Calculated properties

Sc6MnAl2 (P-62m) by r2SCAN => absorption cross section per unit volume of a small sphere in water from 400 to 700 nm 21 μm²/μm³, absorption cross section per unit volume of a small sphere in water from 700 to 1350 nm 6.4 μm²/μm³
YInGa₂Br₆ (R3) by r2SCAN+rVV10 => m_h (∥ ab) 0.87 mₑ, hole eff. mass (c direction) 8.0 mₑ
BaNiSb₂ (Cmcm) by r2SCAN+rVV10 => G 31.0 GPa, modulus of elasticity 80.0 GPa, Poisson's ratio σ 0.29, volumetric mass density 7.04 g/cm^3, B 62.6 GPa, universal anisotropy 0.16
La₈PdCu₂ (C2/m) by r2SCAN => bandwidth of hyperbolic dispersion 0.00 eV, interband ε_2 averaged over 800–2500 nm 52
Y₂Ag₂Zn₁₅ (R-3m) by r2SCAN => optical dielectric constant (real part, 633 nm) -1.6, imaginary part of the relative permittivity at 633 nm 18
Sr₂YMg₉ (R-3m) by r2SCAN => unscreened Drude plasma energy 4.18 eV, lowest principal unscreened plasma frequency 4.08 eV, lowest plasmon energy 10.11 eV, −Re(ε)/Im(ε) at a wavelength of 633 nm 0.57, percentage of solar radiation absorbed by an opaque slab 29 %, luminous transmittance of a 10 nm thick film 30 %
Ba₂Pt₄GaSn₃ (P-4m2), Mössbauer hyperfine parameters of 119Sn by r2SCAN => average isomer shift relative to CaSnO₃ or SnO₂ 1.79 mm/s
ScRu₆Ga₅ (Immm) by r2SCAN => average Bader charge of Sc 1.53 e, average Bader charge of Ru -0.61 e, average Bader charge of Ga 0.43 e
L10 MnIr (P4/mmm) by r2SCAN => Mn 3d projected DOS at the Fermi level (states/eV per Mn atom) 0.26, Ir 5d projected DOS at the Fermi level (states/eV per Ir atom) 0.57
Mg6PdAu5 (Immm) by r2SCAN => product of resistivity and electron mean free path along the least favourable axis 10.8 ×10⁻¹⁶ Ω m²
K₃Y₃RhO₈ (R-3m) by r2SCAN => mean Bader basin volume V_Bader of K 19.0 Å³, mean Bader basin volume V_Bader of Y 12.8 Å³, mean Bader basin volume V_Bader of Rh 12.0 Å³, mean Bader basin volume V_Bader of O 16.0 Å³
K₂PbI₄ (Cmmm) by r2SCAN+rVV10 => occupied I 5p band centre relative to the VBM -1.04 eV
RbKSe2 (P-62m) by r2SCAN+rVV10 shifted to the HSE06 gap => refractive index n (λ → ∞) 1.91, optical dielectric constant 3.63, n(589 nm) 1.99, birefringence Δn at long wavelengths 0.384, birefringence Δn at 589 nm 0.459, direct absorption onset at α = 1 μm⁻¹ 3.98 eV
C₄H₂ClN₃O₂ (Pna2₁) by r2SCAN+rVV10 => CBM effective mass 4.30 mₑ
ZnIn₃ (R-3m) by r2SCAN => unscreened Drude plasma energy 9.87 eV, lowest principal unscreened plasma frequency 8.78 eV, lowest plasmon energy 11.17 eV, −Re(ε)/Im(ε) at a wavelength of 633 nm 0.89, percentage of solar radiation absorbed by an opaque slab 14 %, luminous transmittance of a 10 nm thick film 11 %
Mg4GaSn3 (P4/mmm) by r2SCAN => formation energy from the elements -0.1 eV atom⁻¹